Calculated properties

Compound; Symmetry; Theory; Absorption cross section per unit volume of a small sphere in water from 400 to 700 nm [μm²/μm³]; Absorption cross section per unit volume of a small sphere in water from 700 to 1350 nm [μm²/μm³]
AgGa4Ir3La2; P-4m2; r²SCAN; 18; 5.8
Ag2Al5Ga5; C2/m; r²SCAN; 3.8; 1.1
As7Re3; Im-3m; r²SCAN; 4.7; 1.2
Ta6W5Al; Immm; r²SCAN; 12; 4.1